Computed values

compound, system, method, remark, interatomic distance between the reacting carbon and hydrogen atoms at the transition state [Å], interatomic distance between the reacting hydrogen and ruthenium atoms at the transition state [Å], interatomic distance between the reacting carbon and ruthenium atoms at the transition state [Å]
bare Ru(0001) surface, "reaction Ru(EtCp)2 → C14H17Ru* + H* (by C-H scission; Ru(EtCp)2 = bis(ethylcyclopentadienyl)ruthenium) at a full inhibitor layer of phenol (bound by phenol → C6H5O* + ½ H2; 2.5 per nm²), surface cell area 1.57 nm²", r2SCAN+rVV10, "the inhibitors move aside, over an unknown barrier", 1.57, 1.68, 3.26